First-principles data

tetragonal zirconium(IV) oxide, Na_{i} defect by r2SCAN with HSE06 band edges + a polaron self-interaction correction (remark: a lower state may be missing; the host's gap may be too narrow) -> (+/0) donor level above the valence band 5.25 eV, (+/0) donor level below the conduction band 0.46 eV